Calculated properties

[r2SCAN molecular dynamics] a-HfO2, initially bare, with O swapped for 2 Cl at 0.8 nm⁻², recoil ejection of Hf from the surface, Hf given momentum along the outward surface normal, 5 Hf-O and 1 Hf-Cl bonds to the rest of the surface, Δz = 1.50 Å below the highest atom, 1.19 nm² cell, 0 K (remark: not checked against measurements; a learned potential made the glass): residual outward E_trans of escaped HfClO2 (est., E_recoil = 18.69 eV) = 0.09 eV, residual outward E_trans of escaped HfClO2 (est., E_recoil = 20.29 eV) = 2.10 eV, residual outward E_trans of escaped HfClO2 (est., E_recoil = 33.82 eV) = 14.71 eV